Computed values

With r2SCAN, we obtain for a sheet of InGa2V3C3Ge3 (remark: doubtful: the cell and its end members may not have kept one structure) an enthalpy of mixing from the two-dimensional end members InVCGe and GaVCGe of the same structure type of -9.849 meV atom⁻¹.